{"formula": "Sn2SiGe3", "sg": "P3m1", "case": "neutral Ge vacancy (next to 1 Ge and 3 Si), 24-atom cell, from the pure elements", "xc": "SevenNet-0 (machine-learned potential)", "formation energy E_f [eV]": 0.63}
{"formula": "CoWP", "sg": "Pnma", "case": "(010) surface, 7.5 Å film", "xc": "DFT-PBE", "work function [eV]": 4.80}
{"formula": "ordered Mg0.5Zn0.5Se", "sg": "P3m1", "case": "substitutional Al impurity at the Zn site, sublattice concentration 1/9", "xc": "DFT-r2SCAN", "remark": "doubtful", "total spin moment m_s of the cell [Bohr magnetons]": 0.250, "largest local magnetic moment (spin contribution) [Bohr magnetons]": 0.031}
{"formula": "LiAuAsCl", "sg": "Pmmn", "case": "(010)-oriented surface, slab thickness = 14.3 Å", "xc": "PBE+D3(BJ)", "work function [eV]": 4.81}